First-principles data

formula & case & method & remark & log₁₀ of the equilibrium fractional surface coverage of the undissociated molecule at 250 °C, reactions excluded \\
\hline
amorphous SiO2 with 4.1 OH per nm² & H2O adsorbed on a full inhibitor layer of trimethoxy(propyl)silane (bound by Si(nPr)(OMe)3 + H* → SiC5H13O2* + CH4O; 2.8 per nm²), 1.45 nm² cell, gas at 10 Pa & transition-state theory on rev-vdW-DF2//r²SCAN+rVV10 & r2SCAN+rVV10 missed its lab check on layers' densities and losses; one patch of a glass that a learned potential made; the slab has a lower form & -8.6 \\
Ru(0001) (clean surface) & RuO4 adsorbed on a full inhibitor layer of (dimethylamino)trimethylsilane (bound by SiMe3(NMe2) → SiC5H14N* + ½ H2; 1.9 per nm²), 1.57 nm² cell, gas at 10 Pa & transition-state theory on optB88-vdW//r²SCAN+rVV10 & not checked against measurements; the inhibitors move aside, over an unknown barrier; with estimated vibrations & 0.0 \\
Cu2O(100) model of the Cu native oxide, with 5.6 bridging OH sites per nm² & trimethylaluminium adsorbed, 1.43 nm² cell, gas at 10 Pa & transition-state theory on rev-vdW-DF2//r²SCAN+rVV10 & not checked against measurements & -3.3 \\
bare amorphous Al2O3 substrate & (dimethylamino)trimethylsilane adsorbed, 1.11 nm² cell, gas at 10 Pa & transition-state theory on ωB97M-V//r²SCAN+rVV10 & not checked against measurements; one patch of a glass that a learned potential made & 0.0 \\
bare Mo(110) & HfCl4 adsorbed on a full inhibitor layer of bis(dimethylamino)dimethylsilane (bound by SiMe2(NMe2)2 → SiC6H17N2* + ½ H2; 2.0 per nm²), 1.54 nm² cell, gas at 10 Pa & transition-state theory on r²SCAN+rVV10 & not checked against measurements; it binds more strongly between the inhibitors; rates may be too high at low temperature; with estimated vibrations & -8.5 \\
NH2/NH-terminated amorphous Si3N4 (4.3 NH2/nm², 4.3 NH/nm²) & Hf(NO3)4 adsorbed, 1.16 nm² cell, gas at 10 Pa & transition-state theory on optB88-vdW//r²SCAN+rVV10 & not checked against measurements; one patch of a glass that a learned potential made; the slab has a lower form & 0.0 \\
W(110) (clean surface) & tris(dimethylamino)silane adsorbed, 1.13 nm² cell, gas at 10 Pa & transition-state theory on optB88-vdW//r²SCAN+rVV10 & not checked against measurements & -0.6 \\
a-HfO2 (6.7 OH/nm²) & HfCl4 adsorbed on a full inhibitor layer of hexanethiol (bound by HexSH + OH* → C6H13S* + H2O; 4.2 per nm²), 1.19 nm² cell, gas at 10 Pa & transition-state theory on rev-vdW-DF2//r²SCAN+rVV10 & not checked against measurements; one patch of a glass that a learned potential made; the adsorbed precursor has a lower state, perhaps behind a barrier; with estimated vibrations & -10.4 \\
bare TiN(100) surface & tricarbonyl(trimethylenemethane)ruthenium adsorbed on a full inhibitor layer of 3-hexyne (bound by hexyne → C6H9* + ½ H2; 2.8 per nm²), less one molecule per cell,, 1.78 nm² cell, gas at 10 Pa & transition-state theory on r²SCAN+rVV10 & not checked against measurements; its electronic state is in doubt; with estimated vibrations & -7.2 \\
hydroxylated hexagonal La2O3(0001) (10.0 OH/nm²) & HfCl4 adsorbed, 1.20 nm² cell, gas at 10 Pa & transition-state theory on optB88-vdW//r²SCAN+rVV10 & not checked against measurements; includes a rearrangement of the surface; the slab has a lower form; the surface has many forms, and lower ones may exist & 0.0 \\
a-TiO2 (4.1 OH/nm²) & HfCl4 adsorbed on a full inhibitor layer of butylphosphonic acid (bound by BuPO3H2 + OH* → PC4H10O3* + H2O; 3.4 per nm²), 1.46 nm² cell, gas at 10 Pa & transition-state theory on optB88-vdW//r²SCAN+rVV10 & not checked against measurements; one patch of a glass that a learned potential made; with estimated vibrations & 0.0 \\
native-oxide model for ruthenium consisting of a disordered RuO2 layer on Ru(0001) with 3.8 OH per square nanometre & acetic acid adsorbed, 1.57 nm² cell, gas at 10 Pa & transition-state theory on rev-vdW-DF2//r²SCAN+rVV10 & not checked against measurements; its electronic state is in doubt; one patch of a glass that a learned potential made & -2.2 \\